| Compound | Symmetry | Case | Theory | Remark | Result | experimental value |
|---|---|---|---|---|---|---|
| monoclinic AuGeTe4 | C2/m | under biaxial strain of -1.2% in the (010) plane | BEEF-vdW | - | density of states within about 0.2 eV of the Fermi energy 0.549 states/eV per atom; strain-induced change in total energy 1.195 meV atom⁻¹; avg. in-plane stress (+ = tension) -0.468 GPa | - |
| low cristobalite (silica) | - | +3% [001] uniaxial strain, lateral dimensions fixed | HSE06 | - | calculated energy band gap 7.36 eV | unstrained SiO2 (phase not stated): band gap = 9.0 eV (300 K) |
| monoclinic ordered TiSi0.5Ge0.5 | P2/m | - | HSE06 | - | formation enthalpy -0.54 eV atom⁻¹ | - |
| rhombohedral ordered Cd0.2Hg0.8Te | R3m | - | r2SCAN+D4 | - | formation enthalpy -0.25 eV atom⁻¹ | - |
| rhombohedral SrSb2HfO6 | R3 | - | HSE06 | without LO-TO splitting | highest phonon wavenumber at q = 0 (without LO–TO splitting) 736 cm⁻¹ | - |
| orthorhombic Nb3B4 | Immm | shear strain of +4.5% between the [010] and [001] directions | r2SCAN | without LO-TO splitting | highest phonon wavenumber at q = 0 (without LO–TO splitting) 751 cm⁻¹ | - |
| Sc3GaC | P63/mmc | - | LDA | - | density of states within about 0.2 eV of the Fermi energy 0.300 states/eV per atom | - |
| hexagonal TiPdAl | P63/mmc | under biaxial strain of +2% in the (0001) plane | EAM (force field) | - | volume per atom 17.5 A^3/atom | - |
| cubic potassium zinc fluoride | - | - | G0W0+BSE | - | electron–hole binding energy of the lowest direct excitonic state 1.273 eV; energy of the first bright exciton 8.645 eV; n_BSE(589 nm) 1.503 | refractive index = 1.53 (at 589 nm) |
| hexagonal HfMoP | P-62m | - | PBEsol | - | formation enthalpy -1.05 eV atom⁻¹ | - |
| tetragonal Ti2AuNi3Al2 | P-4m2 | - | MACE-MPA-0 (machine-learned potential) | - | volume per atom 13.7 A^3/atom | - |
| orthorhombic Nb3TiCN2 | Imm2 | - | r2SCAN+SOC | - | volume per atom 11.9 A^3/atom | - |
| AlB2N3 | P3m1 | at 5 GPa | v2-sregTM | - | calculated energy band gap 3.20 eV | - |
| rhombohedral RbBaSrO6I | R3 | - | r2SCAN | - | volume per atom 18.4 A^3/atom | - |
| tetragonal BeCdO2 | I-42d | at 3 GPa | QSGW | - | calculated energy band gap 4.07 eV | - |
| rutile MgF2 | P42/mnm | - | HSE06 | - | calculated direct band gap 9.446 eV | band gap = 12.0 eV |
| tetragonal Ti2Ru4IrAl3 | P4mm | - | r2SCAN+rVV10 | - | volume per atom 13.7 A^3/atom | - |
| AlGaPBi | Cc | - | PBEsol | - | longitudinal sound velocity v_l (polycrystalline) 4.366 km/s; transverse acoustic velocity v_T in polycrystalline form 2.465 km/s; θ_D from elastic constants 278.2 K | - |
| tetragonal FeCo2Mg4 | I4/mmm | lattice parameters set to FeCo2Al4 values | PBEsol | - | average nearest-neighbor distance 2.436 Å; mean bond length between the Mg site and its 6 nearest neighbours 2.436 Å | - |
| CuPdAg4 | C2/m | - | r2SCAN+SOC | - | density of states within about 0.2 eV of the Fermi energy 0.288 states/eV per atom | - |
| CdAlSbSe | R3m | - | r2SCAN | doubtful | mean clamped-ion dielectric constant 8.204; Tr(κ_L)/3 at 300 K 8.620 W/(m K); lattice thermal conductivity κ_⊥ (normal to c) at 300 K 9.284 W/(m K); lattice thermal conductivity in the c direction at 300 K 7.291 W/(m K); average κ_L at 300 K (isotopically pure) 8.811 W/(m K); orientationally averaged refractive index in the long-wavelength limit 2.864 | - |
| Sr4PbS5 | I4/m | - | MACE-MPA-0 (machine-learned potential) | - | K_0 49 GPa | - |
| orthorhombic Sc2InN3 | Immm | under biaxial strain of -1.6% in the (010) plane | PBEsol | - | volume per atom 11.4 A^3/atom | - |
| tetragonal CaLa2Zn | P4/mmm | under biaxial strain of -1.6% in the (100) plane | HSE06 | without LO-TO splitting | highest phonon wavenumber at q = 0 (without LO–TO splitting) 147 cm⁻¹ | - |